DFT results

RPBE//rev-vdW-DF2 gives the MoSi2(10-11) surface reaction C2H5* → C2H4* + H* (hexagonal crystal structure, Si-terminated slab) (remark: not checked against measurements) a reaction energy E_rxn, non-interacting separate adsorbates of 0.01 eV.
r2SCAN+rVV10//rev-vdW-DF2 gives the reaction RuO3* → RuO2* + O* on Ru(0001) precovered with 7.9 CO per nm² (1.02 nm² cell) (remark: this method puts whole depositions too far uphill) a reaction energy E_rxn, non-interacting separate adsorbates of -0.90 eV.
r2SCAN+rVV10 gives the reaction O-SiMe3* + OH → O-SiMe2(CH2)* + H2O (hydrogen abstraction by a radical; following O-H* + SiMe3(NMe2) → O-SiMe3* + HNMe2; the grafted Si is bonded to one O of the surface) on α-cristobalite SiO2(101) with 4.9 single Si-OH groups per nm² (surface supercell of 1.63 nm²) (remark: not checked against measurements) a net reaction energy including product desorption, from separated reactants to separated products of -0.82 eV, an energy of reaction from isolated reactants to adsorbed products, before any product desorbs of -0.94 eV and a desorption energy of the gaseous product of 0.12 eV.
r2SCAN+rVV10//rev-vdW-DF2 gives the reaction cyclo[CCCH2CH2CCHCH2CH2]* → cyclo[CCCH2CH2CHCCH2CH]* + H* on Ir(211) (remark: not checked against measurements) a reaction energy E_rxn, non-interacting separate adsorbates of -0.33 eV.
HSE06-D3(BJ)//r2SCAN+rVV10 with a ωB97M-V cluster correction predicts that the reaction SiH3* + H* → SiH2* + H2(g) (elimination from an adsorbed fragment; the group's H leaves with the other site's H) at two neighbouring rebonded atoms at a step's foot (Si-SiH3 and Si-H) on otherwise H-covered Si(001)-(2×1) with SB steps (rebonded) (surface supercell of 4.73 nm²) (remark: not checked against measurements) has a ΔE to the non-interacting products (reaction energy) of 1.37 eV, a reaction energy to the adsorbed products, before desorption of 1.29 eV and a desorption energy of the gaseous product of 0.08 eV.
optB88-vdW//rev-vdW-DF2 gives CH4(ads) → CH3(ads) + H(ads) on Mo(110) with a preadsorbed CH3 density of 5.3 nm⁻² (A = 1.12 nm²) (remark: not checked against measurements) a reaction energy E_rxn, non-interacting separate adsorbates of 0.05 eV.
rev-vdW-DF2//r2SCAN+rVV10 gives the reaction Mo(PhEt)2 → Mo(PhEt)* + PhEt (Mo(PhEt)2 = bis(ethylbenzene)molybdenum) on amorphous Si3N4, surface groups: 4.3 NH2/nm² + 4.3 NH/nm² (supercell area of 1.16 nm²) (remark: not checked against measurements; a structure isn't fully relaxed; its edge-sharing tetrahedra may be unusually reactive; one patch of a glass that a learned potential made; the slab has a lower form) a net reaction energy with reactants and products at infinite separation of 1.06 eV.
r2SCAN+rVV10//rev-vdW-DF2 gives the reaction RhCl(PF3)2* + BH2* → Rh(PF3)2* + BH2Cl* on Rh(211) (remark: this method puts whole depositions too far uphill; a bond is so stretched that an adsorbate may be little more than its pieces; the slab's lower magnetic state isn't used) a reaction energy E_rxn, non-interacting separate adsorbates of 0.19 eV.